Simulation summary

P213 CoSi(110) on P-43n Ag3PO4(110) by r2SCAN+rVV10 with HSE06 band edges (remark: this method failed a lab check: a barrier's change between two metals on one substrate) → electron barrier 0.09 eV, hole barrier 1.68 eV
NiSi on Si(001), with segregated Au by r2SCAN meta-GGA → interface energy 1.32 J/m²
film of Be5Au on AlN(0001) by r2SCAN meta-GGA → interface energy 1.52 J/m²
In0.25Al0.5625Ga0.1875As/In0.375Al0.625As0.75Sb0.25 on InP(001) by HSE06 with spin–orbit coupling → electron barrier from the first layer into the second 0.099 eV, hole barrier from the first layer into the second -0.266 eV, computed first layer's gap 1.487 eV, computed second layer's gap 1.320 eV